PBEsol gives Pt3Cd3Ga2 (space group Pmm2) a volume of 16.7 Å³/atom.

AM05 predicts that SrAg2ZrTe4 (space group Cmm2) has a volume of 30.9 Å³/atom.

PBE+D3 predicts that Al2AsSbO8 (space group P222) (constrained to the Al2AsPO8 lattice) has a hole mass (harmonic mean over directions) of 3.699 m_e.

PBEsol gives Co6GeSi5 (space group Pmm2) (-2.25% uniaxial strain along [001]) a density of states within about 0.4 eV of the Fermi level of 0.695 states/eV per atom, a spin polarisation near the Fermi level of -6.38 %, a largest spin moment on one atom of 0.430 μB, an energy relative to the unstrained cell of 6.148 meV/atom and a uniaxial stress, positive in tension of -8.072 GPa.